Computed values

We ran r²SCAN+rVV10 on the band of the Hf-O stretch of OH bonded to Al and Hf (one mode per cell) at the reacting site after the step O-H* + AlEt3 → O-AlEt2* + C2H6 on hydroxylated m-HfO2(-111) with 2.3 terminal and 2.3 bridging OH groups per nm² (slab model with a cell area of 1.3 nm²) (remark: the product may have lower forms) and found that its mean internuclear distance r of the bonds taking part in the stretch is 2.153 Å, its Cartesian spring constant between the bonded atoms along the internuclear axis is 6.3 eV/Å² and its participation of the named motion in the band is 60 %.
We ran PBEsol on the band of the Si-O stretch of O bonded to Ru and Si (one mode per cell) at the reacting site after the step O-Ru(C5H5)* + H2O → O-Ru(OH)* + CpH (earlier: RuCp2 binds at O-H and loses Cp as CpH) on (101)-oriented alpha-cristobalite SiO2 with 4.9 Q3 Si-OH surface sites per nm² (slab model with a cell area of 1.6 nm²) (remark: the product may have lower forms) and found that its mean internuclear distance r of the bonds taking part in the stretch is 1.618 Å.
We ran PBEsol on the band of the symmetric Si-C stretch of CH3 bonded to Si (one mode per cell) at the reacting site after the step SiMe3(NMe2) → SiMe3* + NMe2* on clean h-La2O3(0001) surface (slab model with a cell area of 1.2 nm²) (remark: the product may have lower forms) and found that its mean internuclear distance r of the bonds taking part in the stretch is 1.877 Å.
We ran PBEsol on the band of the antisymmetric N-C stretch of CH3 bonded to N (mixed with the rock of CH3 bonded to N; the higher in wavenumber of 2 such; 4 modes per cell) at the reacting site after the step Ta(NMe2)5 → Ta(NMe2)4* + NMe2* on clean Ru(0001) (slab model with a cell area of 1.0 nm²) (remark: another conformer than in r2SCAN+rVV10; the product may have lower forms) and found that its mean internuclear distance r of the bonds taking part in the stretch is 1.449 Å.
We ran r²SCAN+rVV10 on the band of the Ge-H stretch of GeH bonded to three Ge (the lower in wavenumber of 2 such; 2 modes per cell) at the reacting site after the step Ge-H* + SiMe3(NMe2) → Ge-SiMe3* + HNMe2 on Ge(111) with a full monolayer of H in on-top sites (slab model with a cell area of 1.2 nm²) (remark: the product may have lower forms) and found that its mean internuclear distance r of the bonds taking part in the stretch is 1.548 Å and its Cartesian spring constant between the bonded atoms along the internuclear axis is 14.4 eV/Å².
When the band of the Ru-C stretch of CH bonded to two C and Ru (mixed with the skeletal bend at CH bonded to two C and Ru; the higher in wavenumber of 2 such; one mode per cell) at the reacting site after the step Ru(chd)(CO)3 → Ru(chd)(CO)2* + CO (chd = 1,3-cyclohexadiene) on hydroxylated α-Al2O3(0001), with 15.3 bridging OH per nm² (1.4 nm² cell) is calculated with r²SCAN+rVV10 (remark: the product may have lower forms), the mean internuclear distance r of the bonds taking part in the stretch is 2.131 Å and the Cartesian spring constant between the bonded atoms along the internuclear axis is 7.0 eV/Å².
We ran r²SCAN+rVV10 on the band of the symmetric N-H stretch of NH2 bonded to Si (2 modes per cell) at the reacting site after the step N-H* + HfCl4 → N-HfCl3* + HCl on β-Si3N4(10-10) functionalized with NH2 at 4.5/nm² and NH at 4.5/nm² (slab model with a cell area of 1.3 nm²) (remark: the product may have lower forms) and found that its mean internuclear distance r of the bonds taking part in the stretch is 1.011 Å and its Cartesian spring constant between the bonded atoms along the internuclear axis is 42.1 eV/Å².
When the band of the O-H stretch of OH bonded to Si (5 modes per cell) at the reacting site before the step O-H* + MoO2Cl2 → O-MoO2Cl* + HCl on Si(111), with one OH on each top Si atom (1.2 nm² cell) is calculated with r²SCAN+rVV10 (remark: an idealized termination), the mean internuclear distance r of the bonds taking part in the stretch is 0.964 Å and the Cartesian spring constant between the bonded atoms along the internuclear axis is 48.8 eV/Å².
When the band of the symmetric Mo-O stretch of O bonded to Mo and two Ti (mixed with the Mo-O stretch of O bonded to Mo and Ti; one mode per cell) at the reacting site after the step MoO2Cl2 → MoO2Cl* + Cl* on bare (110) surface of rutile TiO2 (slab model with a cell area of 1.1 nm²) is calculated with rev-vdW-DF2 (remark: the product may have lower forms), the mean internuclear distance r of the bonds taking part in the stretch is 1.918 Å.
When the band of the O-H stretch of OH bonded to two Zn (one mode per cell) at the reacting site after the step O-H* + O-SiH2(NHtBu)* → (O)2SiH2* + tBuNH2 (earlier: SiH2(NHtBu)2 binds at O-H and loses NHtBu as tBuNH2) on InGaZnO4 (amorphous, surface OH: 6.9 nm⁻²) (slab model with a cell area of 1.2 nm²) is calculated with r²SCAN+rVV10 (remark: one small patch, and a learned potential made the glass; the product may have lower forms), the mean internuclear distance r of the bonds taking part in the stretch is 0.964 Å and the Cartesian spring constant between the bonded atoms along the internuclear axis is 49.0 eV/Å².
When the band of the symmetric W-N stretch of N bonded to two C and two W (mixed with the motion of the slab's own bonds; one mode per cell) at the reacting site after the step SiMe3(NMe2) → SiMe3* + NMe2* on clean W(110) (slab model with a cell area of 1.1 nm²) is calculated with rev-vdW-DF2 (remark: the product may have lower forms), the mean internuclear distance r of the bonds taking part in the stretch is 2.221 Å.
We ran rev-vdW-DF2 on the band of the symmetric Rh-Ti stretch of Ti bonded to two Cl and four Rh (mixed with the symmetric Ti-Cl stretch of Cl bonded to Rh and Ti; one mode per cell) at the reacting site after the step TiCl3* → TiCl2* + Cl* (earlier: TiCl4 dissociates at its bond to Cl) on bare Rh(111) (1.0 nm² cell) (remark: the product may have lower forms) and found that its mean internuclear distance r of the bonds taking part in the stretch is 2.353 Å.
We ran rev-vdW-DF2 on the band of the Al-O stretch of O bonded to Al and Hf (mixed with the Hf-O stretch of O bonded to Al and Hf; one mode per cell) at the reacting site after the step O-H* + HfCl4 → O-HfCl3* + HCl on AlN(10-10) with 1 ML OH atop surface Al and 1 ML H atop surface N (one per site) (slab model with a cell area of 0.9 nm²) (remark: the product may have lower forms) and found that its mean internuclear distance r of the bonds taking part in the stretch is 1.743 Å.
When the band of the symmetric W-Cl stretch of Cl bonded to Ir and W (one mode per cell) at the reacting site after the step WCl5 → WCl4* + Cl* on clean Ir(111) (slab model with a cell area of 1.0 nm²) is calculated with PBEsol (remark: the product may have lower forms), the mean internuclear distance r of the bonds taking part in the stretch is 2.378 Å.